Simulation summary

Task: estimate the PBE result for Ti2N2O (space group Cc) (-1.2% equibiaxial strain in (001)).
Answer: first-shell N bond distance (max.) 2.289 Å and εzz (z normal to the (001) plane) 0.983 %

Task: estimate the r²SCAN result for Pb2SnTiO6 (space group Pmm2).
Answer: enthalpy of formation -2.1 eV atom⁻¹

Q: What does PBE give for HfTi2N3 (space group C2/m) (C2/m-type ordering)?
A: The enthalpy of formation is -1.7 eV atom⁻¹.

Task: estimate the PBEsol result for NaCsGeCl6 (space group F-43m) (+1.6% biaxial (110) strain at constant perpendicular cell length).
Answer: strain-induced change in total energy 0.476 meV atom⁻¹ and average in-plane stress (tensile positive) 0.558 GPa

Q: What does LDA (VWN) give for Mn2FeCo (space group P4/mmm) (uniaxial strain ε = -1% along [001]) (remark: doubtful: it includes the strain energy of another functional's geometry)?
A: The strain-induced change in total energy is -1.088 meV atom⁻¹.

Task: estimate the r²SCAN+rVV10 result for Rh2CoPtAl4 (space group P4/mmm).
Answer: electronic DOS in a window of about ±0.2 eV centered on the Fermi energy 0.342 states/eV per atom, degree of spin polarisation around EF 34.27 % and largest atomic spin magnetic moment 0.948 μB

Q: What does PBEsol give for ScYTa2O8 (space group C2)?
A: The density ρ is 7.525 g/cm³, the average distance from each atom to its closest neighbor is 1.952 Å, the unit-cell edge length a is 6.821 Å, the b lattice parameter is 10.71 Å, the c is 4.981 Å and the angle between the a and c axes of the conventional cell is 130.8 °.

Task: estimate the PBEsol result for ordered Cd0.2Mg0.8Se0.2Te0.8 (space group R-3m).
Answer: enthalpy of formation -0.8 eV atom⁻¹

Q: What does PBEsol give for LiCaMg2 (space group P4/mmm) (remark: without LO-TO splitting)?
A: The highest-frequency Γ mode without LO–TO splitting is 321 cm^-1.

Task: estimate the PBEsol result for Zr2TiN3 (space group P-3m1).
Answer: V/N 11 Å3/atom

Q: What does PBE give for MoWN2 (space group P4/mmm)?
A: The calculated electronic band gap is 0.0 eV.

Q: What does PBEsol give for WCrSi4 (space group Cmmm) (+1.6% equibiaxial strain in (001))?
A: The V/N is 13 Å3/atom.